LaMoO4Cl (space group P21/c) by r2SCAN => 5d orbital population per La atom (occupied states) 1.1, mean energy of the filled lanthanum 5d states measured from the valence band edge -2.71 eV, 4f orbital population per La atom (occupied states) 0.2, mean energy of the filled lanthanum 4f states measured from the valence band edge -1.82 eV, 4d orbital population per Mo atom (occupied states) 3.3, mean energy of the filled molybdenum 4d states measured from the valence band edge -4.20 eV
Pd6Bi2P (space group Fm-3m) by r2SCAN => 3p orbital population per P atom (occupied states) 3.4, occupied P 3p band center relative to the Fermi level -5.25 eV
Y3MnGa3Ge2 (space group P-62m) by r2SCAN => 4p orbital population per Ga atom (occupied states) 2.2, occupied Ga 4p band center relative to the Fermi level -3.39 eV, 4s orbital population per Ge atom (occupied states) 1.3, occupied Ge 4s band center relative to the Fermi level -8.99 eV, 4p orbital population per Ge atom (occupied states) 3.0, occupied Ge 4p band center relative to the Fermi level -2.95 eV
K3Ag2PdCl9 (space group P-3m1) by r2SCAN+rVV10 => 3p orbital population per Cl atom (occupied states) 5.5, occupied Cl 3p band center relative to the Fermi level -2.77 eV
RbKAgI3 (space group P2_1/m) by r2SCAN+rVV10 => 4p orbital population per Rb atom (occupied states) 6.0, mean energy of the filled rubidium 4p states measured from the valence band edge -9.86 eV, 3p orbital population per K atom (occupied states) 6.0, mean energy of the filled potassium 3p states measured from the valence band edge -12.48 eV, 4d orbital population per Ag atom (occupied states) 9.9, mean energy of the filled silver 4d states measured from the valence band edge -2.81 eV
SrTi2O5 (space group Cmcm) by r2SCAN => 3d orbital population per Ti atom (occupied states) 1.9, mean energy of the filled titanium 3d states measured from the valence band edge -3.21 eV, 2p orbital population per O atom (occupied states) 5.0, mean energy of the filled oxygen 2p states measured from the valence band edge -2.29 eV
GdPu2H8 (space group Immm) by r2SCAN => 5d orbital population per Gd atom (occupied states) 1.8, occupied Gd 5d band center relative to the Fermi level -4.67 eV, 4f orbital population per Gd atom (occupied states) 7.1, occupied Gd 4f band center relative to the Fermi level -6.10 eV, 6d orbital population per Pu atom (occupied states) 2.1, occupied Pu 6d band center relative to the Fermi level -4.95 eV
Ni(SO4)2 (space group C2/m) by r2SCAN+U+rVV10 => 3d orbital population per Ni atom (occupied states) 8.0, mean energy of the filled nickel 3d states measured from the valence band edge -3.55 eV, 3p orbital population per S atom (occupied states) 1.2, mean energy of the filled sulfur 3p states measured from the valence band edge -6.11 eV, 2p orbital population per O atom (occupied states) 4.7, mean energy of the filled oxygen 2p states measured from the valence band edge -3.10 eV
Ti2MnPt2CuGa2 (space group P-4m2) by r2SCAN => 3d orbital population per Cu atom (occupied states) 9.7, occupied Cu 3d band center relative to the Fermi level -3.55 eV, 4s orbital population per Ga atom (occupied states) 1.2, occupied Ga 4s band center relative to the Fermi level -7.83 eV, 4p orbital population per Ga atom (occupied states) 2.8, occupied Ga 4p band center relative to the Fermi level -3.99 eV
YPtSn2 (space group P4/nmm) by r2SCAN => 5p orbital population per Sn atom (occupied states) 2.7, occupied Sn 5p band center relative to the Fermi level -3.49 eV
LaPtGeO (space group P4/nmm) by r2SCAN => 5d orbital population per La atom (occupied states) 1.4, occupied La 5d band center relative to the Fermi level -4.30 eV, 4f orbital population per La atom (occupied states) 0.2, occupied La 4f band center relative to the Fermi level -3.51 eV, 5d orbital population per Pt atom (occupied states) 9.0, occupied Pt 5d band center relative to the Fermi level -3.98 eV
La2Pt3InAl4 (space group P-4m2) by r2SCAN => 5s orbital population per In atom (occupied states) 1.0, occupied In 5s band center relative to the Fermi level -6.51 eV, 5p orbital population per In atom (occupied states) 2.2, occupied In 5p band center relative to the Fermi level -3.32 eV, 3p orbital population per Al atom (occupied states) 2.1, occupied Al 3p band center relative to the Fermi level -3.04 eV
angelellite (Fe4O3(AsO4)2) (space group P-1) by r2SCAN+U => 3d orbital population per Fe atom (occupied states) 5.6, mean energy of the filled iron 3d states measured from the valence band edge -5.55 eV, 4s orbital population per As atom (occupied states) 0.5, mean energy of the filled arsenic 4s states measured from the valence band edge -9.44 eV, 4p orbital population per As atom (occupied states) 1.2, mean energy of the filled arsenic 4p states measured from the valence band edge -5.48 eV
PbUCl6 (space group P-31c) by r2SCAN+U => 3p orbital population per Cl atom (occupied states) 5.3, mean energy of the filled chlorine 3p states measured from the valence band edge -2.40 eV
LaCuZn2Al (space group Imm2) by r2SCAN => 3d orbital population per Zn atom (occupied states) 9.9, occupied Zn 3d band center relative to the Fermi level -7.25 eV, 3p orbital population per Al atom (occupied states) 2.9, occupied Al 3p band center relative to the Fermi level -2.46 eV
MnPd12In3 (space group P4/mmm) by r2SCAN => 3d orbital population per Mn atom (occupied states) 5.4, occupied Mn 3d band center relative to the Fermi level -2.94 eV, 4d orbital population per Pd atom (occupied states) 9.4, occupied Pd 4d band center relative to the Fermi level -2.54 eV, 5s orbital population per In atom (occupied states) 1.1, occupied In 5s band center relative to the Fermi level -6.00 eV
C14H15FN2O2S (space group P-1) by r2SCAN+rVV10 => 2p orbital population per C atom (occupied states) 2.7, mean energy of the filled carbon 2p states measured from the valence band edge -5.21 eV, 1s orbital population per H atom (occupied states) 0.7, mean energy of the filled hydrogen 1s states measured from the valence band edge -5.77 eV, 2p orbital population per O atom (occupied states) 4.5, mean energy of the filled oxygen 2p states measured from the valence band edge -4.15 eV
Cs2PdSeS (space group Imm2) by r2SCAN+rVV10 => 3p orbital population per S atom (occupied states) 4.9, mean energy of the filled sulfur 3p states measured from the valence band edge -2.34 eV
BaIn2 (space group Imma) by r2SCAN => 5p orbital population per Ba atom (occupied states) 5.9, occupied Ba 5p band center relative to the Fermi level -14.33 eV, 5s orbital population per In atom (occupied states) 1.2, occupied In 5s band center relative to the Fermi level -5.73 eV, 5p orbital population per In atom (occupied states) 2.5, occupied In 5p band center relative to the Fermi level -2.37 eV
MnFeZn6 (space group P4/mmm) by r2SCAN => 3d orbital population per Mn atom (occupied states) 5.9, occupied Mn 3d band center relative to the Fermi level -2.73 eV, 3d orbital population per Fe atom (occupied states) 7.0, occupied Fe 3d band center relative to the Fermi level -2.37 eV, 3d orbital population per Zn atom (occupied states) 10, occupied Zn 3d band center relative to the Fermi level -7.67 eV
ErNi2B2C (space group I4/mmm) by r2SCAN => 2p orbital population per C atom (occupied states) 3.4, occupied C 2p band center relative to the Fermi level -5.14 eV
HfCu8In3 (space group R3m) by r2SCAN => 5p orbital population per In atom (occupied states) 2.6, occupied In 5p band center relative to the Fermi level -4.00 eV
Ba3CaLa2Cu6O13 (space group Cm) by r2SCAN+U => 5p orbital population per Ba atom (occupied states) 5.9, mean energy of the filled barium 5p states measured from the valence band edge -11.17 eV, 5d orbital population per La atom (occupied states) 1.2, mean energy of the filled lanthanum 5d states measured from the valence band edge -3.01 eV, 4f orbital population per La atom (occupied states) 0.3, mean energy of the filled lanthanum 4f states measured from the valence band edge -1.79 eV
C4H3KN2O2S (space group P2/c) by r2SCAN+rVV10 => 2p orbital population per N atom (occupied states) 3.7, mean energy of the filled nitrogen 2p states measured from the valence band edge -6.67 eV, 1s orbital population per H atom (occupied states) 0.6, mean energy of the filled hydrogen 1s states measured from the valence band edge -7.52 eV, 3p orbital population per S atom (occupied states) 4.4, mean energy of the filled sulfur 3p states measured from the valence band edge -1.49 eV